Simulation summary

According to r2SCAN meta-GGA, an O atom (bonded to 3 In; 3.14 Å from the defect) at an O vacancy (charge +2; the missing O was bonded to 2 In and 1 Zn; nearest metals In at 2.2 Å, Zn at 2.3 Å, In at 2.4 Å, Ga at 3.2 Å and In at 3.5 Å) in InGaZnO4 in a low-density amorphous state at 4.75 g/cm³ (remark: such values missed their lab check; a learned potential made the glass; includes a lasting rearrangement of the glass) has a ¹⁷O quadrupole coupling constant (C_Q) of 5.80 MHz and an EFG asymmetry parameter η of 0.62.